Crystal, Space group, Case, Functional, Remark, Result
wz-Al₀.₇₅Sc₀.₂₅N with a cation-site Y concentration of 16.7%, -, "(0001) film at -3% biaxial strain, one quasi-random Al28Sc12Y8N48 cell", r²SCAN+rVV10, not checked against measurements, lattice constant a 3.251 Å; lattice constant c 5.247 Å
cubic Ag (metallic silver), Fm3̄m, "decohesion between adjacent (100) planes, cut between atomic planes 2.05 Å apart", r²SCAN, not checked against measurements, "relaxed work of separation (both faces together, in the 1×1 cell) 2.02 J/m²; rigid work of separation (both faces together, unrelaxed) 2.03 J/m²; peak traction (in rigid separation) 12.5 GPa; opening at the peak traction 0.6 Å; rigid work of separation per broken bond 0.27 eV"
gaseous benzotriazole, -, "C atom (bonded to H and 2 C; C-C 1.38 to 1.39 Å), isolated molecule", r²SCAN+rVV10, -, bond length C-H 1.08 Å
m-hafnium(IV) oxide, -, "pair made of a C-for-O substitution and interstitial H, in its lowest form at each charge", HSE, its two charges lie on unlike sites or axes; not checked against measurements, transition level above the valence band top at a hydrostatic volume change of -1.5% (+1/-1) 2.926 eV; transition level above the valence band top at a hydrostatic volume change of +1.5% (+1/-1) 2.848 eV; transition level above the valence band top at -2% biaxial strain in the (001) plane (+1/-1) 2.909 eV; transition level above the valence band top at +2% biaxial strain in the (001) plane (+1/-1) 2.907 eV; transition level above the valence band top at -1% strain under uniaxial stress along [100] (+1/-1) 2.905 eV; transition level above the valence band top at +1% strain under uniaxial stress along [100] (+1/-1) 2.858 eV